Computed values

| compound | symmetry | case | functional | remark | smallest-magnitude principal component of A(²⁷Al) [MHz] | aluminum-27 A-tensor principal value ranked second by magnitude [MHz] | aluminum-27 A-tensor principal value with the largest magnitude [MHz] |
|---|---|---|---|---|---|---|---|
| α-Al2O3 | R-3c | interstitial Cu, charge +2, spin 1/2, about Ci symmetry, nucleus: Al with 6 O at 1.81 to 1.99 Å and 1 Cu at 2.25 Å, 2.25 Å from the atom with the most spin, mean of 2 alike | DFT-HSE06 | the isotropic part lacks core polarization | -3.92 | -6.38 | -6.96 |
| aluminum nitride (AlN) | - | vacancy–H defect pair (V<sub>N</sub>–H<sub>i</sub>), charge +1, spin 1/2, about C1 symmetry, nucleus: Al with 3 N at 1.85 to 1.89 Å, with the most spin | DFT-HSE06 | this charge is never the stable one; the isotropic part lacks core polarization | 216 | 218 | 285 |